Simulation summary

compound	symmetry	method	remark	highest Γ-point phonon frequency [cm-1]
Y3TiO6	P-62m	MACE-MPA-0 (machine-learned potential)	without LO-TO splitting	613
B2AsSb	P-4m2	DFT (PBEsol)	without LO-TO splitting	675
Al2CTe	R3m	DFT (PBEsol)	without LO-TO splitting	685
MnFe2	P-3m1	PET-OMat-S (machine-learned potential)	without LO-TO splitting	237